DFT results

At the MACE-MPA-0 (machine-learned potential) level, SnGe2SeTe2 (Imm2, no. 44) (+2.4% isotropic strain within the (001) plane) shows a V/N of 29.1 A^3/atom.
At the PBE0@PBE level, Y2InGaO6 (P-6m2, no. 187) shows a computed band gap of 4.43 eV.